Compound  System  Functional  Remark  Bader charge of the B atom (in an adatom's place) [e]  Bader charge of the B atom (in the top atomic layer (a site that bears an adatom)) [e]
InN (0001) surface, 2×2, In adatoms, otherwise adsorbate-free  neutral B atom on In's site, in-plane supercell area 1.30 nm²  r2SCAN+rVV10  includes a rearrangement of the surface  0.73  2.21